Simulation summary

| formula | space group | case | theory | remark | electron effective mass m* [mₑ] | lab value |
|---|---|---|---|---|---|---|
| rhombohedral LaAlO₃ | - | - | DFT (PBEsol) | - | 0.79 | - |
| zinc-blende CdTe | - | uniaxial [111] strain of -3%, laterally clamped | revPBE+D3(BJ) | - | 0.08 | unstrained CdTe (zincblende, F-43m): electron mass = 0.1 m_e |
| AlBPSb | P3m1 | - | RPBE | - | 0.27 | - |
| GaInBP3 | P3m1 | - | DFT (PBE) | doubtful: the gap is so narrow that the bands may be inverted | 0.14 | - |
| ordered Sn₀.₂₅Si₀.₇₅C | P4̄3m | - | DFT (PBEsol) | - | 0.60 | - |
| ordered Mg₀.₅Zn₀.₅Se | R3̄m | - | DFT (PBEsol) | doubtful: the gap is so narrow that the bands may be inverted | 0.22 | - |
| zinc-blende BAs | - | under biaxial strain of +1.5% in the (001) plane | r2SCAN meta-GGA | - | 0.29 | - |
| BeZnS2 | P-4m2 | -3.6% uniaxial strain along [100], other dimensions held | DFT-LDA | - | 0.38 | - |
| BN | F4̄3m | uniaxial strain ∥ [110]: -2.4% | DFT-LDA | - | 0.38 | - |
| Ba2Mg4Bi3As | Cm | - | DFT (PBEsol) | - | 0.06 | - |
| half-Heusler TiNiGe | F-43m | - | r2SCAN meta-GGA | - | 0.94 | - |
| CaAl₂S₄ | I4̄ | - | PW91 | doubtful | 0.75 | - |
| K₂Te | Fm3̄m | - | PBE+D3(BJ) | - | 0.28 | - |
| YGaN₂ | P3m1 | under biaxial strain of -2.25% in the (112̄0) plane | DFT-LDA | - | 0.15 | - |
| HgF₂ | Fm3̄m | - | optB88-vdW | - | 0.27 | - |
| Al2GaN3 | P-3m1 | - | r2SCAN meta-GGA | - | 0.36 | - |